Crystal	Space group	System	Method	Remark	Result
the aqueous cleavage of the Si-O bond of SiF3-OSi(OH)3 (a cluster model of SiO2) by water (helped by acetic acid)	-	3 further explicit waters, etchant at 1 mol/L, associative path	ωB97M-V/C-PCM//B3LYP-D4	this method missed its lab check; the change with temperature is unreliable; a lower path may exist	per-bond log10 TST rate (rate in s⁻¹) for 1 M etchant at T = 80 °C 4.5
TS2 structure for aqueous-phase Ta–O scission of TaO(OH)2-OTaO(OH)2 (a molecular model of Ta2O5) by the H2PO4⁻ anion	-	3 further explicit waters, etchant at 1 mol/L, a path on which the metal first binds the new group; at this point: H transfer	ωB97M-V/SMD//B3LYP-D4	-	Ta-O Wiberg bond order (bond to the leaving group) 0.66
hydrolysis of the Si–N bond in the silicon nitride cluster model SiF3-NHSi(OH)3 by water in aqueous solution	-	pure water, 3 explicit water molecules added, via the associative pathway	ωB97M-V/SMD//B3LYP-D4	this method missed its lab check; ωB97M-V's Si-N barriers are far below those from measured etch rates	gas-phase electronic contribution to the activation free energy at 25 °C -8.9 kJ/mol; implicit-solvent correction to the activation free energy at 25 °C -25.0 kJ/mol; ZPE correction to the activation free energy at 25 °C 7.1 kJ/mol; thermal contribution to the activation enthalpy (excluding zero-point energy) at 25 °C 0.7 kJ/mol; entropic contribution (−TΔS‡) to the Gibbs free energy of activation at 25 °C 44.0 kJ/mol
Al7GaN8	Cm	Mg substitutional on Ga (MgGa), atomically ordered alloy	DD-RSH-CAM	this method missed its lab check	(+1/0) defect level above the top of the valence band 0.47 eV; (+1/0) defect level below the bottom of the conduction band 5.52 eV
amorphous In-Ga-Zn oxide (In:Ga:Zn = 3:2:1)	-	O atom (bonded to 3 In and 1 Zn at 1.95 to 2.54 Å), defect-free, quenched sample 3	LAK on r2SCAN geometries	such values missed their lab check; a learned potential made the glass	nuclear quadrupole coupling constant C_Q of ¹⁷O 1.51 MHz
α-cristobalite SiO2(101) with a single-silanol density of 4.9 nm⁻²	-	band of the Mo-Cl stretch of Cl bonded to Mo (one mode per cell) at the reacting site after the step O-MoCl4* + AlMe3 → O-MoMeCl3* + AlMe2Cl (earlier: MoCl5 binds at O-H and loses Cl as HCl), 1.6 nm² per periodic cell	rev-vdW-DF2	such values missed their lab check in r2SCAN+rVV10; the product may have lower forms; less sure, as it couples to atoms that were held	band position (harmonic approximation) 391 cm-1
GaN	-	Mn–H complex (Mn_Ga–H_i), charge 0, spin 5/2, about C3v symmetry, nucleus: Ga with 4 N at 1.94 to 1.99 Å, 4.46 Å from the atom with the most spin	r2SCAN on HSE06 geometries	-	C_Q(⁶⁹Ga) 9.93 MHz; N↑ − N↓ in the atom's Voronoi cell 0.015 electrons
AlN	-	Si–Y complex (SiAl–YAl), charge 0, spin 1/2, about C1 symmetry, nucleus: Y with 5 N at 2.15 to 2.92 Å, part of the defect, 2.96 Å from the atom with the most spin	PBEsol on HSE06 geometries	-	N↑ − N↓ in the atom's Voronoi cell 0.154 electrons
β-Si3N4(10-10) (NH2: 4.5 nm⁻², NH: 4.5 nm⁻²)	-	etch step (*N)3SiF + HF(g) → (*N)2SiF2 + *NH (HF breaking the Si-N back bond), A_cell = 1.32 nm²	rev-vdW-DF2//r2SCAN+rVV10	r2SCAN+rVV10 missed its lab check on barriers; a higher saddle may lie on the way	activation energy E_a with respect to the adsorbed reactant state 1.79 eV; ΔE_TS vs. isolated reactants 0.86 eV; backward activation energy E_a,b 1.23 eV
bilayer of HfSSe (S-Hf-Se from the bottom) sliding from AbC AcB to AbC BaC stacking	-	stacking listed bottom to top, anions in uppercase	r2SCAN+rVV10	not checked against measurements	magnitude of the dipole-induced potential step across an isolated HfSSe layer on this lattice 0.055 V; change in the electrostatic potential jump, upper minus lower vacuum -79.5 mV; out-of-plane 2D switchable polarisation (magnitude of ΔP_z/2) 0.352 pC/m; E_bind in the AbC BaC configuration 16.43 meV Å⁻²; sliding barrier out of AbC BaC stacking 13.80 meV per unit cell; sliding barrier per unit area out of AbC BaC stacking 1.172 meV Å⁻²
amorphous indium-zinc oxide (1:2 In:Zn)	-	O atom (neighbours Zn at 1.94 Å (which has 4 O), Zn at 2.03 Å (3 O), In at 2.11 Å (5 O), Zn at 2.22 Å (5 O); 3.25 Å from the defect) at an O vacancy (charge 0; the missing O was bonded to 3 In and 2 Zn; nearest metals Zn at 1.6 Å, In at 1.9 Å, In at 2.4 Å, Zn at 2.4 Å and In at 2.7 Å)	LAK ΔSCF on r2SCAN geometries	not checked against measurements; a learned potential made the glass; includes a lasting rearrangement of the glass	ΔE_B(O 1s) with respect to the pristine-film O average -0.42 eV
P21/c Hf0.5Zr0.5O2 co-doped with 6.25% Al on the cation sublattice and 3.12% H on the anion sublattice	-	zero external stress, random alloy modelled by one Hf15Zr15Al2O62H2 SQS	r2SCAN+rVV10	not checked against measurements	smallest of the three pseudocubic lattice parameters 5.117 angstrom; b_pc (a_pc ≤ b_pc ≤ c_pc) 5.162 angstrom; longest pseudocubic axis 5.269 angstrom
cubic Y2O3	Ia-3	vacancy of Y, on the Y site with 6 O neighbours at a mean 2.28 Å, net spin 0 μB at charge -1 and 1 μB at charge -2, in a metastable form at charge -1	DFT-HSE06	one charge is never the lowest (negative U); a lower electronic state was found; one charge would lose its carrier to a band	ΔQ (-1/-2) 2.52 amu^½ Å; peak atomic displacement for the -1/-2 charge-state pair 0.15 angstrom
amorphous gallium-zinc oxide (2:1 Ga:Zn)	-	O atom (bonded to 2 Ga and 1 Zn; 3.02 Å from the defect) at interstitial H (charge -1; as a hydroxyl; nearest metals Zn at 2.3 Å, Ga at 2.4 Å, Ga at 2.5 Å, Zn at 2.6 Å and Ga at 3.3 Å)	LAK on r2SCAN geometries	such values missed their lab check; a learned potential made the glass; it may ionize in a larger cell; metals trap two of the electrons	nuclear quadrupole coupling constant C_Q of ¹⁷O 4.96 MHz
bare α-Al2O3(0001)	-	Cl atom (in BCl2; bonded to B) of the adsorbed product of the step BCl3 → BCl2* + Cl*, coverage 0.73 per nm²	r2SCAN+rVV10	the product may have lower forms	length of the Cl–B bond 1.75 angstrom; height h above the top non-H atom of the adsorbate-free slab 2.4 angstrom
clean Cu(100)	-	surface Cu atom (bonded to 9 Cu, and to W of the adsorbate; 0.3 Å below the adsorbate-free surface's top heavy atom) beside the adsorbed product of the step WCl5 → WCl4* + Cl*, surface coverage 0.99 nm⁻²	r2SCAN ΔSCF on r2SCAN+rVV10 geometries	its lab check passed, but had no case like this; may be in another magnetic state; the product may have lower forms	binding energy of the Cu 2p3/2 photoemission line (zero at the Fermi level, calibrated using one measured line) 932.76 eV; Cu 2p3/2 CLS relative to the substrate component -0.04 eV; initial-state Cu 2p3/2 chemical shift referenced to the substrate signal 0.66 eV; screening component of the substrate-referenced copper 2p3/2 binding-energy shift -0.70 eV